Simulation summary

DFT-r2SCAN predicts that an O atom (bonded to 2 Ga and 1 Zn; 3.68 Å from the defect) at interstitial H (charge +1; as a hydroxyl; nearest metals Ga at 2.4 Å, Ga at 2.5 Å, In at 2.7 Å, Ga at 2.8 Å and In at 3.5 Å) in low-density non-crystalline InGaZnO4 (mass density 5.53 g/cm³) (remark: not checked against measurements; a learned potential made the glass; without the cell's charged background, about 0.2 eV higher per unit of positive charge; with the core hole its sign may differ) has an initial-state O 1s binding-energy shift (relative to its element's mean in the defect-free film) of -0.19 eV and an initial-state O 1s binding-energy shift (relative to the same atom without the defect) of 0.17 eV.